DFT results

M08-SO predicts that rhombohedral SrRaBr₄ (R3̄m) has a calculated band gap Eg of 6.33 eV. r2SCAN predicts that tetragonal ZnNiCo₂N (P4/mmm) has a calculated band gap Eg of 0.00 eV.